Computed values

With r²SCAN, against HSE06's band edges, we obtain for Sb on Sn's site in ilmenite-type MgSnO3 (R-3) a donor level below the CBM of 0.67 eV and an energy separation between the deepest defect level and the nearest band edge of 0.67 eV.

With a hydrogen-like model (on r²SCAN's band mass), we obtain for sodium at an interstitial site (Na<sub>i</sub>) in tetragonal CdBeGe<sub>2</sub>As<sub>4</sub> (I-4, No. 82) (remark: a hydrogen-like estimate) a donor level below the CBM of 0.01 eV and an energy separation between the deepest defect level and the nearest band edge of 0.01 eV.

Calculations on lithium at an interstitial site (Li<sub>i</sub>) in gamma-magnesium orthogermanate with r²SCAN, against HSE06's band edges yield a donor level below the CBM of 0.72 eV and an energy separation between the deepest defect level and the nearest band edge of 0.72 eV.

Calculations on Ir on Fe's site in marcasite FeTe2 (Pnnm) with a hydrogen-like model (on r²SCAN's band mass) (remark: a hydrogen-like estimate) yield a donor level below the CBM of 0.01 eV and an energy separation between the deepest defect level and the nearest band edge of 0.01 eV.

Calculations on Mg on In's site in AgInS2 (Pna21) with r²SCAN, against HSE06's band edges yield a donor level below the CBM of 1.50 eV, an acceptor transition level relative to the valence band maximum of 0.10 eV and an energy separation between the deepest defect level and the nearest band edge of 0.10 eV.

Calculations on sodium at an interstitial site (Na<sub>i</sub>) in β-gallium(II) sulfide (P6<sub>3</sub>/mmc, No. 194) with r²SCAN+rVV10, against HSE06's band edges yield a donor level below the CBM of 0.44 eV, an acceptor transition level relative to the valence band maximum of 1.97 eV and an energy separation between the deepest defect level and the nearest band edge of 0.44 eV.

Calculations on a substitutional copper impurity at the cadmium site (CuCd) in tetragonal ZnCdS<sub>2</sub> (P-4m2, No. 115) with r²SCAN, against HSE06's band edges yield a donor level below the CBM of 2.26 eV, an acceptor transition level relative to the valence band maximum of 1.14 eV and an energy separation between the deepest defect level and the nearest band edge of 1.14 eV.

Calculations on copper at an interstitial site (Cu<sub>i</sub>) in rhombohedral SnZrO<sub>3</sub> (R-3, No. 148) with r²SCAN+rVV10, against HSE06's band edges yield a donor level below the CBM of 1.02 eV, an acceptor transition level relative to the valence band maximum of 1.92 eV and an energy separation between the deepest defect level and the nearest band edge of 1.02 eV.

Calculations on interstitial Zn in tetragonal SrHfO3 (I4/mcm) with r²SCAN, against HSE06's band edges yield a donor level below the CBM of 1.72 eV, an acceptor transition level relative to the valence band maximum of 5.04 eV and an energy separation between the deepest defect level and the nearest band edge of 1.72 eV.

Calculations on copper at an interstitial site (Cu<sub>i</sub>) in orthorhombic Sc<sub>2</sub>TeS<sub>2</sub> (Immm, No. 71) with a hydrogen-like model (on r²SCAN+rVV10's band mass) (remark: a hydrogen-like estimate) yield a donor level below the CBM of 0.03 eV and an energy separation between the deepest defect level and the nearest band edge of 0.03 eV.

Calculations on zinc at an interstitial site (Zn<sub>i</sub>) in monoclinic SnHgAg<sub>2</sub>TeS<sub>3</sub> (Cm, No. 8) with a hydrogen-like model (on r²SCAN+rVV10's band mass) (remark: a hydrogen-like estimate) yield a donor level below the CBM of 0.01 eV and an energy separation between the deepest defect level and the nearest band edge of 0.03 eV.

With r²SCAN+rVV10, against HSE06's band edges, we obtain for a substitutional iron impurity at the tungsten site (FeW) in tungstenite (tungsten disulfide) (P6<sub>3</sub>/mmc, No. 194) a donor level below the CBM of 1.37 eV, an acceptor transition level relative to the valence band maximum of 0.56 eV and an energy separation between the deepest defect level and the nearest band edge of 0.56 eV.